Simulation summary

[DD-RSH-CAM] LuBi₃O₆ (space group R-3, rhombohedral), Sn_{Bi}: transition level above valence band (+1/-1) = 3.06 eV, transition level below conduction band (+1/-1) = 1.04 eV
[DD-RSH-CAM] BaSi₇P₁₀ (space group P1, triclinic), V_{P}, 1a position with (x, y, z) = (0.54, 0.17, 0.91): transition level above valence band (+1/0) = 0.76 eV, transition level below conduction band (+1/0) = 0.62 eV, transition level above valence band (0/-1) = 1.10 eV, transition level below conduction band (0/-1) = 0.29 eV
[r2SCAN with HSE06 band edges] W₂O₃(PO₄)₂ (space group Pnma, orthorhombic), Sb_{W}, 4c lattice site at (0.2, 0.25, 0.6) in reduced coordinates: emission width at 300 K (hole capture at charge -1) = 0.76 eV
[DFT-r2SCAN] Ca₇NbSi₂N₉ (space group P2₁/m, monoclinic), (1 1 1) slab, top layer N, then 5 Ca, from the bulk band edges: ionization energy = 3.18 eV
[r2SCAN with HSE06 band edges] YCuSe₂ (space group P2/m, monoclinic), Cu_{Y}, at (0, 0, 0) on Wyckoff site 1a, growth optimized to form this defect (remark: further charges may be stable): formation energy with Fermi level in mid gap = 0.66 eV
[DFT-HSE06] MgₓZn₁₋ₓTe (x = 0.244) (space group F-43m, cubic), disordered solid solution: calculated band gap = 2.48 eV
[DFT-HSE06] cubic indium oxide, Hᵢ: transition level above valence band (+1/0) = 2.57 eV, transition level below conduction band (+1/0) = 0.03 eV
[r2SCAN with HSE06 band edges] tetragonal perovskite barium titanate, Cu_{Ba} (remark: By its imaginary polar vibration the perfect crystal would distort at 0 K, and these numbers are for the undistorted form): emission width at 300 K (electron capture at charge +1) = 0.68 eV
[r2SCAN+U+rVV10] cobalt chloride (space group R-3m, rhombohedral): exfoliation energy = 13.5 meV/Å², exfoliation energy = 49 meV/atom, layer ionisation energy = 7.71 eV, layer electron affinity = 4.55 eV
[PBE0] monoclinic HfO2 (space group P21/c), S on O's site next to Si on Hf's site (remark: a level of S_O–Si_Hf may be missing): binding energy (positive if they attract) (S_O(0) + Si_Hf(0) → S_O–Si_Hf(0)) = 2.06 eV
[DFT-r2SCAN] BiCuPdS₃ (space group P2₁2₁2₁, orthorhombic), (0 1 0) slab, top layer BiCuPdS₃, then BiCuPdS₃, pattern: 2 of 2 that end so: surface energy = 0.66 J/m2
[DFT-r2SCAN] VNiP (space group Pnma, orthorhombic), Se as a dilute alloying solute (remark: it replaces P; with a chemical potential of -1.81 eV for the replaced atom): heat of solution from its element = 0.06 eV
[DFT-r2SCAN] DyPtSb (space group F-43m), (311) surface, ending in half a plane of Pt over Dy, from the bulk band edges (remark: 4f levels left out): ionization energy = 2.87 eV
[r2SCAN with HSE06 band edges] tetragonal erbium phosphate, Cl_{O}, at the chemical potential limit most favorable to the defect: formation energy with Fermi level in mid gap = 3.21 eV
[DFT-r2SCAN] Cu₁.₉₁₇Ag₁.₀₈₃AsS₄ (space group Pmn2₁, orthorhombic), disordered solid solution: volume = 19.6 Å³/atom
[DFT-r2SCAN] CuWₓMo₁₋ₓO₄ (x = 0.875) (space group P-1, triclinic), disordered solid solution: mixing energy = 0.2 meV/atom, interaction parameter = 0.013 eV per shared site, net spin moment = 0.00 μB/atom, density = 7.47 g/cm³, volume above Vegard's law = 0.0 %
[r2SCAN+rVV10 with HSE06 band edges] lithium hexachloroniobate (space group R-3, rhombohedral), Mg_{Li} (remark: further charges may be stable; The perfect crystal gains by a distortion that a defect or a carrier set off in another calculation, so it is probably unstable at 0 K, and these numbers are for the undistorted form): zero phonon line (hole capture at charge 0) = 2.62 eV, relaxation energy (hole capture at charge 0) = 0.49 eV, mean phonon energy (hole capture at charge 0) = 42 meV, lower bound on the Huang Rhys factor (hole capture at charge 0) = 11.7, classical barrier to nonradiative capture (hole capture at charge 0) = 2.34 eV, emission peak if radiative (hole capture at charge 0) = 2.13 eV
[r2SCAN on a learned potential's paths] Ba₇SrTi₈O₂₄ (space group I4mm, tetragonal), O vacancy diffusion, ion charge: -2, path: the easiest: migration barrier = 0.67 eV
[r2SCAN with HSE06 band edges] gallium vanadate (space group Cmcm, orthorhombic), Mg_{Ga} (remark: further charges may be stable): transition level above valence band (0/-1) = 0.69 eV, transition level below conduction band (0/-1) = 4.07 eV
[DFT-r2SCAN] La₂Bi₄O₉ (space group C2, monoclinic), (2 0 1) slab, top layer O, then Bi and O, from the bulk band edges: ionization energy = 5.13 eV
[r2SCAN+rVV10 with HSE06 band edges] Na₁₄Mg₂Te₉ (space group P-3, trigonal), Pr_{Na}, 6g (0.02, 0.35, 0.09) (remark: further charges may be stable): emission width at 300 K (hole capture at charge +1) = 0.38 eV
[DFT-HSE06] matlockite-type barium fluorochloride, (1 0 1) slab, top layer Cl, then F, from the bulk band edges: electron affinity = 1.33 eV
[DFT-HSE06] zinc oxide, F_{O}-Si_{Zn} complex: binding energy (positive if they attract) (Fermi level at the valence band's top) = -1.40 eV, binding energy (positive if they attract) (Fermi level at mid-gap) = -1.40 eV, binding energy (positive if they attract) (Fermi level at the conduction band's bottom) = -1.40 eV, binding energy (positive if they attract) (between neutral defects) = -1.40 eV
[r2SCAN with HSE06 band edges] YWN3 (space group C2/c), Y vacancy, site 4e at 0 0.71 0.25 (remark: further charges may be stable): transition level above valence band (+1/-3) = 1.30 eV, transition level below conduction band (+1/-3) = 2.07 eV
[DFT-r2SCAN] monoclinic iron germanide, (3 1 -2) slab, top layer FeGe₂, then 2 Fe: moment within spheres of topmost atoms (Fe) = 2.91 μB
[DFT-HSE06] CaB2O(OH)6·2H2O (space group P-1), (100) surface, ending in half a plane of H over O, H, half a plane of H and H, from the bulk band edges: ionization energy = 7.68 eV
[r2SCAN+rVV10 with HSE06 band edges] ZnInAsTe (space group R3m, rhombohedral), Fe_{Zn}, at the chemical potential limit most favorable to the defect (remark: further charges may be stable): formation energy with Fermi level at valence band top (charge +1) = 0.41 eV, formation energy with Fermi level at valence band top (charge 0) = 0.69 eV, formation energy with Fermi level at valence band top (charge -1) = 1.98 eV
[r2SCAN+rVV10 with HSE06 band edges] Ag₂In₂Te₃S (space group C2, monoclinic), V_{Ag}: transition level above valence band (0/-1) = 0.04 eV, transition level below conduction band (0/-1) = 1.02 eV
[DFT-HSE06] CdSbP (space group C2, monoclinic), Si_{P}: transition level above valence band (0/-1) = 0.00 eV, transition level below conduction band (0/-1) = 0.71 eV
[r2SCAN+U] MnCrF5 (space group C2/c), Cr and Mn on each other's sites, charge: 0: energy to exchange two nearby atoms = 1.21 eV
[r2SCAN with HSE06 band edges] Sr₂InTaO₆ (space group C2/m, monoclinic), Co_{Ta}: emission width at 300 K (electron capture at charge -1) = 0.57 eV
[DFT-HSE06] Ag₂TeS₃ (space group Cmc2₁, orthorhombic), (1 0 0) slab, top layer S, then Ag, from the bulk band edges: electron affinity = 3.82 eV